When a surface Ru atom (bonded to 9 Ru, and to Mo of the adsorbate; level with the adsorbate-free surface's top heavy atom; one of 2 alike) beside intact adsorbed Mo(C6H6)2 on bare Ru(0001) surface (θ = 0.99 nm⁻²) is calculated with r2SCAN+rVV10 (remark: partly dissociated, with a bond stretched by over 18%; at best metastable, as a reacted form is lower), the length of the shortest ruthenium–ruthenium bond is 2.59 Å, the maximum Ru–Ru bond length is 2.87 Å and the Ru–Mo bond length to the adsorbate is 2.53 Å.